Calculated properties

* InP in F-43m, cubic, H interstitial at the P-core 90° Shockley partial dislocation, Burgers vector 1/6⟨112⟩, line along ⟨110⟩, glide plane (111), core structure: glide set, with the double-period reconstruction, one defect per 16.7 Å of line: DFT (r2SCAN) nearest-neighbour distance of H in the bulk, charge state +1 1.42 Å, Löwdin charge of H in the bulk, charge state +1 -0.02 e
* α-cristobalite SiO2(101) with 4.9 single silanols per nm², O atom (in C8H14HfNO; bonded to C and Hf; accepting an H bond from O) of the adsorbed product of the step O-Hf(C5H5)(NMe2)2* + MeOH → O-Hf(C5H5)(NMe2)(OMe)* + HNMe2 (earlier: HfCp(NMe2)3 binds at O-H and loses NMe2 as HNMe2), coverage 0.61 per nm²: HSE06 ΔSCF on r²SCAN+rVV10 geometries (remark: its lab check passed, but had no case like this; the product may have lower forms) O 1s binding energy (referenced to the vacuum level of the adsorbate-free surface, calibrated to one measured line) 537.25 eV, O 1s binding energy shift relative to the substrate peak -0.71 eV
* bare Cu(111), reaction triazole → C2H2N3* + H* (by N-H scission; triazole = 1,2,4-triazole), 0.88 nm² cell: RPBE//r²SCAN+rVV10 (remark: r2SCAN+rVV10 missed its lab check on barriers) ΔE‡ (from the adsorbed state) 1.20 eV, TS energy relative to separated reactants 1.15 eV
* shorted thin-film capacitor of wurtzite-structured Al0.67Sc0.33N(0001) with N-terminated NbN(111) as top and bottom electrodes, 8 cation planes thick, ordered alloy with zigzag chains of the rarer cation, rock-salt NbN strained to fit the film, abrupt single-domain model: PBEsol on r²SCAN+rVV10 geometries (remark: not checked against measurements; the electrode is strained by up to 5.0%; an electrode reconstructed) out-of-plane electric field E_film (negative if opposed to the polarization P) -0.7 MV/cm